Simulation summary

DFT-HSE06 gives Cl on O's site in amorphous InGaZnO4 (at an O site originally bonded to In at 2.06 Å, Zn at 2.16 Å, In at 2.21 Å, In at 2.24 Å) (remark: a learned potential made the glass; not checked against measurements; one site in one model; the ion has left its site, so it's more like an interstitial near a neutral vacancy; includes a lasting rearrangement of the glass) a (+/−) defect level below the bottom of the conduction band of -0.40 eV.